First-principles data

## As₂Cu₃GeMn₃ [Pmmn]
r2SCAN results
formation energy: -0.21 eV/atom